r2SCAN+rVV10 predicts that a C atom (in C2H8NSi; bonded to 2 H, N and C) of the adsorbed product of the step O-SiH2(NEt2)* → O-SiH2(NHEt)* + CH2=CH2 (earlier: SiH2(NEt2)2 binds at O-H and loses NEt2 as HNEt2) on silanol-terminated SiO2 (α-cristobalite, (101) face) with 4.9 single ≡Si–OH sites per nm² (coverage 0.61 per nm²) (remark: the product may have lower forms) has a smallest bond length d(C–H) of 1.09 Å, a longest C-H bond distance of 1.10 Å, a r(C-N) of 1.48 Å, a C-C bond distance of 1.52 Å and a vertical position with respect to the top non-H surface atom prior to adsorption of 2.4 Å. r2SCAN+rVV10 gives a C atom (bonded to 2 H and 2 C; 1.9 Å above the adsorbate-free surface's top heavy atom) of intact adsorbed butanal on Ru(0001)-(2×2) with 0.25 ML of O in hcp sites (coverage 0.99 per nm²) a smallest bond length d(C–H) of 1.09 Å, a longest C-H bond distance of 1.10 Å and a C-C bond distance of 1.52 Å. r2SCAN+rVV10 predicts that a C atom (in C12H33HfN4; bonded to 2 H, N and C; C-N 1.46 Å, C-C 1.53 Å; one of 3 alike) of reacted Hf(NEtMe)4 (turned into C12H33HfN4 (with H from the slab, on O)) on am-Al2O3 with a surface OH concentration of 7.2 per nm² (coverage 0.45 per nm²) (remark: one small patch, and a learned potential made the glass; the surface is metastable, as it has a lower form; other products may be lower) has a smallest bond length d(C–H) of 1.09 Å, a longest C-H bond distance of 1.11 Å and a vertical position with respect to the top non-H surface atom prior to adsorption of 4.3 Å. r2SCAN+rVV10 gives a C atom (bonded to 3 H and N; C-N 1.45 Å) of intact adsorbed HfCp(NMe2)3 on Mo(110), with half a layer of O in threefold hollows (2×1) (coverage 0.89 per nm²) (remark: at best metastable, as a reacted form is lower) a smallest bond length d(C–H) of 1.08 Å, a longest C-H bond distance of 1.10 Å and a vertical position with respect to the top non-H surface atom prior to adsorption of 2.6 Å. r2SCAN+rVV10 gives a C atom (bonded to 3 H and C; one of 2 alike) of intact adsorbed ZnEt2 on bare monoclinic HfO2(-111) (coverage 0.76 per nm²) a smallest bond length d(C–H) of 1.09 Å, a longest C-H bond distance of 1.10 Å, a C-C bond distance of 1.53 Å and a vertical position with respect to the top non-H surface atom prior to adsorption of 1.8 Å. r2SCAN+rVV10 gives a C atom (in C4H12NSi; bonded to 3 H and N; one of 2 alike) of the adsorbed product of the step SiMe2(NMe2)2 → SiMe2(NMe2)* + NMe2* on bare TiN(100) (coverage 0.86 per nm²) (remark: the product may have lower forms) a smallest bond length d(C–H) of 1.09 Å, a longest C-H bond distance of 1.10 Å, a r(C-N) of 1.47 Å and a vertical position with respect to the top non-H surface atom prior to adsorption of 2.8 Å. r2SCAN+rVV10 predicts that a C atom (in C6H17N3Si; bonded to 3 H and N; C-N 1.47 Å; one of 4 alike) of reacted SiH(NMe2)3 (split into C6H18N3Si (on W) and H (on W)) on bare (110)-oriented tungsten surface (coverage 0.88 per nm²) (remark: other products may be lower) has a smallest bond length d(C–H) of 1.08 Å, a longest C-H bond distance of 1.10 Å and a vertical position with respect to the top non-H surface atom prior to adsorption of 3.1 Å. r2SCAN+rVV10 predicts that a C atom (bonded to 3 H and N; one of 8 alike) of intact adsorbed Hf(NMe2)4 on bare non-crystalline InGaZnO4 (coverage 0.86 per nm²) (remark: one small patch, and a learned potential made the glass; partly dissociated, with a bond stretched by over 18%) has a smallest bond length d(C–H) of 1.09 Å, a longest C-H bond distance of 1.10 Å, a r(C-N) of 1.45 Å and a vertical position with respect to the top non-H surface atom prior to adsorption of 3.1 Å. r2SCAN+rVV10 gives a C atom (in C4H10AlO; bonded to 3 H and Al) of reacted AlMe2(OiPr) (split into C4H10AlO (on Si) and CH3 (on Si)) on clean Si(100)-p(2×2) surface with asymmetric dimers (coverage 0.85 per nm²) (remark: other products may be lower) a smallest bond length d(C–H) of 1.09 Å, a longest C-H bond distance of 1.10 Å, a r(C-Al) of 1.94 Å and a vertical position with respect to the top non-H surface atom prior to adsorption of 2.0 Å. r2SCAN+rVV10 gives a C atom (bonded to 3 H and Zn; one of 2 alike) of intact adsorbed ZnMe2 on bare NiAl(110) surface (coverage 1.08 per nm²) (remark: at best metastable, as a reacted form is lower) a smallest bond length d(C–H) of 1.09 Å, a longest C-H bond distance of 1.10 Å, a r(C-Zn) of 1.98 Å and a vertical position with respect to the top non-H surface atom prior to adsorption of 3.0 Å.